We ran HSE06@PBE on a sheet of MoSeTe in R3m (3 layers) (remark: doubtful: the step to a band edge, which was taken from another method's bands, may not hold here) and found that its ionization energy is 5.57 eV. We ran PET-OMat-S (machine-learned potential) on SnSi₅C₆ in P3m1 and found that its formation energy is 0.01 eV per atom.